formula & symmetry & system & method & result \\
\hline
BaYGe & I4/mmm & - & r²SCAN & shear modulus 24 GPa; Young's modulus 58 GPa \\
Rb2TiO3 & Cmce & - & r²SCAN & electron self-trapping energy 0.60 eV; depth of the self-trapped electron's level 1.66 eV; depth of the level of an electron self-trapped on Ti 1.66 eV \\
Ga2Mo3O12 & R-3 & - & r²SCAN & energy of formation -2.08 eV per atom \\
Sc2O2S & P21/m & Cr substituting for Sc & r2SCAN, against HSE06's band edges & defect's donor level, below the conduction-band bottom 2.96 eV; defect's acceptor level, above the valence-band top 2.67 eV; defect's deepest level, from the nearer band edge 1.04 eV \\
BaSb2O4 & C2/m & - & r²SCAN & density 4.87 g/cm³; energy above competing phases -7 meV/atom; cohesive energy 4.60 eV/atom \\
NaHf2Ta4Bi2 & Amm2 & - & r²SCAN & energy of formation -0.10 eV per atom \\
V2O5 & P4/n & - & r2SCAN+D4 & net moment 0.00 μB per atom \\
NdTm3S6 & P21/m & - & r²SCAN & energy of formation -2.42 eV per atom \\